Simulation summary

[r²SCAN] AlTi2N in P63/mmc, interstitial F (F_{i}) diffusion, at the highest saddle for diffusion in three dimensions, F next to 1 Al and 3 Ti, host N displaced off the lattice sites: closest F-Al contact = 1.76 Å, closest F-Ti contact = 2.01 Å, separation between F and the nearest non-vacant Al site of the ideal lattice = 1.33 Å, separation between the fluorine atom and the closest vacant nitrogen lattice site = 2.6 Å